## monoclinic HfO2, (Cu_i–Zr_Hf) defect complex, charge 0, spin 1/2, about C1 symmetry, nucleus: Zr with 7 O at 2.10 to 2.32 Å and 1 Cu at 2.55 Å, part of the defect and with the most spin
HSE06 hybrid DFT results
remark: this charge is never the stable one
spin density integrated over the atom's Voronoi cell: 0.257 electrons
atomic s spin population ρ_s (PAW sphere): 0.023 electrons
p-orbital spin population in the atom's PAW sphere: 0.004 electrons
d-projected spin magnetization within the atom's PAW sphere: 0.191 electrons
f-orbital spin population in the atom's PAW sphere: 0.001 electrons